First-principles data

At the r2SCAN level, a Ti4C3O(010) slab (Cmmm) (top layer Ti2CO, then Ti2C2) shows a work function of 3.0 eV.
According to r2SCAN, the (100) surface of CrNiB3 (Cmcm) (ending in CrNiB3 over CrNiB3) has a work function of 5.1 eV.
At the r2SCAN level, the (111) surface of PuPt2 (Fd-3m) (ending in half a plane of Pt over Pu) shows a work function of 3.3 eV.
According to r2SCAN+rVV10, a rocksalt yttrium monoantimonide(111) slab (top layer half a layer of Sb, then Y) has a work function of 5.1 eV.
According to r2SCAN, a Pd2RuTa(001) slab (P4/mmm) (top layer 2 Pd, then TaRu) has a work function of 4.2 eV.
According to r2SCAN, a WC-type ruthenium monoboride(10-11) slab (top layer half a layer of B, then Ru) has a work function of 4.8 eV.
At the r2SCAN level, a tetragonal Heusler FeRh2Sb(101) slab (top layer half a layer of Fe, then Rh) shows a work function of 4.0 eV.
At the r2SCAN level, an AlCuSc2(100) slab (P4/mmm) (top layer CuAl, then 2 Sc) shows a work function of 4.3 eV.